With LAK, we obtain for tetragonal KGaSe2 (space group I-42d) a volume of 30 Å³ per atom. With r2SCAN+SOC, we obtain for InGa3Al2P6 (space group Cm) a mean electron mass of 0.38 electron masses. Calculations on tetragonal Au2AgZn (space group P4/mmm) (at a pressure of 8 GPa) with GGA-PBEsol yield a lowest optical phonon at the zone centre (negative if imaginary) of 73.11 cm⁻¹. With MACE-MPA-0 (machine-learned potential), we obtain for trigonal ytterbium oxide selenide (space group P-3m1) (remark: doubtful: it relaxed to a cell whose proportions differ from the given one's by over 8%) a lowest optical phonon at the zone centre (negative if imaginary) of 23.53 cm⁻¹. Calculations on orthorhombic In4GaP3As2 (space group Imm2) with r²SCAN (remark: without LO-TO splitting) yield a top optical phonon of 334 cm⁻¹. With SevenNet-0 (machine-learned potential), we obtain for monoclinic CdAlSiN3 (space group P2_1) ((100)-plane biaxial strain: +1.5%) an energy relative to the unstrained cell of 5.309 meV/atom and a mean in-plane stress, positive in tension of 4.863 GPa. Calculations on wurtzite-derived Mg2PN3 (uniaxial strain ε = +0.5% along [001]) with HSE06+BSE yield a binding energy of the lowest direct exciton of 0.563 eV and a refractive index at 589 nm with excitons of 2.092. With r2SCAN+D3(BJ), we obtain for rhombohedral Al2SnI6 (space group R3) an energy of formation of -0.8 eV per atom.